Simulation summary

An In atom (neighbours O at 2.05, 2.11, 2.19, 2.23 and 2.34 Å; H at 2.13 Å; nearest metal Zn at 3.01 Å; 2.13 Å from the defect) at an O vacancy holding one H (charge 0; as H on metal; the missing O was bonded to 2 In and 1 Zn; nearest metals In at 2.1 Å, Zn at 2.2 Å, In at 2.4 Å, Ga at 3.1 Å and Ga at 3.8 Å) in amorphous InGaZnO4 with a low mass density of 4.75 g cm⁻³ was studied in LAK on r2SCAN geometries (remark: not checked against measurements; a learned potential made the glass; it may ionize in a larger cell; the isotropic part lacks core polarization; this form is never the stable one in HSE06), where its isotropic ¹¹⁵In HFCC equals 135 MHz, its principal hyperfine parameter Aii of ¹¹⁵In (smallest in magnitude) equals 127 MHz, its principal ¹¹⁵In hyperfine coupling constant of intermediate magnitude equals 127 MHz and its ¹¹⁵In hyperfine coupling tensor principal component (largest in magnitude) equals 151 MHz.